Simulation summary

Compound  System  Functional  Remark  ¹¹⁵In isotropic hyperfine coupling constant [MHz]  Principal ¹¹⁵In hyperfine coupling constant of least magnitude [MHz]  ¹¹⁵In hyperfine interaction along the principal axis of second-strongest coupling [MHz]  ¹¹⁵In A-tensor principal value (largest by absolute value) [MHz]
amorphous InGaZnO4 (cooled at 270 K/ps)  In atom (neighbours O at 2.09, 2.11, 2.18, 2.20 and 2.31 Å; nearest metal Ga at 2.86 Å; 2.78 Å from the defect) at an O vacancy (charge +1; the missing O was bonded to 2 In, 1 Ga and 1 Zn; nearest metals In at 1.9 Å, Zn at 2.3 Å, In at 2.8 Å, Ga at 3.3 Å and Ga at 3.4 Å)  LAK on r2SCAN geometries  not checked against measurements; a learned potential made the glass; it may ionize in a larger cell; the isotropic part lacks core polarization; this form is never the stable one in HSE06  114  113  114  116
amorphous phase of In-Ga-Zn-O with 2:1:2 cation stoichiometry  In atom (neighbours O at 2.16, 2.16, 2.16 and 2.19 Å; H at 1.96 and 2.18 Å; nearest metal Zn at 3.04 Å; 1.96 Å from the defect) at an O vacancy holding two H (charge +1; as two H on metals; the missing O was bonded to 3 In and 1 Zn; nearest metals In at 2.0 Å, Zn at 2.1 Å, In at 2.3 Å, In at 2.5 Å and Zn at 3.6 Å)  HSE06 on r2SCAN geometries  a learned potential made the glass; the structure isn't a minimum in HSE06; this method's Ga and In couplings were 30 to 70% too small in two measured radicals; the isotropic part lacks core polarization; this form is never the stable one in HSE06  -261  -245  -268  -270